DFT results

With HSE, we obtain for the niobium cobalt boride NbCo4B2 (Cmmm) (spins ferromagnetic) (remark: doubtful: it includes the strain energy of another functional's geometry) an E_form of -0.18 eV/atom.
Calculations on ordered MgPbSTe0.5Se0.5 (Pm) with PET-OMat-S (machine-learned potential) yield an E_form of -0.81 eV/atom.
With LDA, we obtain for CsClF (I4/mmm) (remark: doubtful: it includes the strain energy of another functional's geometry) an E_form of -2.08 eV/atom.
Calculations on YAu2Zn5 intermetallic (Immm) with r²SCAN yield an E_form of -0.39 eV/atom.
With GGA-PBEsol, we obtain for Sc4InSnC2 (P-6m2) an E_form of -0.68 eV/atom.
Calculations on the lithium scandium bismuth oxide LiScBi2O6 (R3) with SevenNet-0 (machine-learned potential) yield an E_form of -1.81 eV/atom.
Calculations on ordered Mg0.5Hg0.5MnTe2 (R3m) with HSE (remark: not the ground state) yield an E_form of -0.68 eV/atom.
With TM, we obtain for TiCu2Al4 (R-3m) (remark: doubtful: it includes the strain energy of another functional's geometry) an E_form of -0.23 eV/atom.
With GGA-PBEsol, we obtain for CaAl2S4 (calcium thioaluminate) (I4/m) an E_form of -1.36 eV/atom.
With optB88-vdW, we obtain for Ta5Nb4 (Fmmm) (remark: doubtful: it includes the strain energy of another functional's geometry) an E_form of 0.00 eV/atom.
Calculations on the lanthanum yttrium scandium oxide LaYSc2O6 (P4/mmm) with GGA-PBEsol yield an E_form of -3.31 eV/atom.
With r²SCAN, we obtain for Mg2Fe3Ga (R-3m) an E_form of 0.01 eV/atom.
With PET-OMAD-S (machine-learned potential), we obtain for the zinc indium antimonide Zn2InSb2 (I4/mmm) an E_form of 0.04 eV/atom.
With LDA, we obtain for NiO2 (nickel(IV) oxide) (Fm-3m) (remark: doubtful: it includes the strain energy of another functional's geometry) an E_form of -0.57 eV/atom.
Calculations on CdScPS (R3m) with LDA yield an E_form of -0.86 eV/atom.
With HSE, we obtain for Ni2AuCuSn4 intermetallic (P312) (remark: doubtful: it includes the strain energy of another functional's geometry) an E_form of -0.19 eV/atom.
Calculations on C7H8N4S (P21) with r2SCAN+rVV10 (remark: doubtful: it includes the strain energy of another functional's geometry) yield an E_form of -0.07 eV/atom.
With GGA-PBEsol, we obtain for ordered Ga0.5Al0.5BAs2 (P1) an E_form of 0.02 eV/atom.
With r2SCAN+SOC, we obtain for RuAl2 intermetallic (Pnma) an E_form of -0.67 eV/atom.
With HSE, we obtain for FeCu4CoAl6 intermetallic (Amm2) an E_form of -0.15 eV/atom.
Calculations on HfZrGe2As2 (P4mm) with GGA-PBEsol yield an E_form of -0.77 eV/atom.
With AM05, we obtain for CoNi5In2 intermetallic (I4/mmm) an E_form of -0.02 eV/atom.
Calculations on the uranium hafnium oxide UHf2O6 (C2/m) with OFR2 (remark: doubtful: it includes the strain energy of another functional's geometry) yield an E_form of -3.51 eV/atom.
Calculations on AuAgSn4 intermetallic (Imma) with PET-OMat-S (machine-learned potential) (remark: doubtful: it relaxed to a cell whose proportions differ from the given one's by over 8%) yield an E_form of -0.05 eV/atom.